DFT results

Task: estimate the DFT-PBEsol result for Pb2Ge3SeTe4 in Imm2.
Answer: heat of formation -0.18 eV/atom

Task: estimate the rVV10 result for ordered In0.25Ga0.75SeI in P1.
Answer: heat of formation -0.66 eV/atom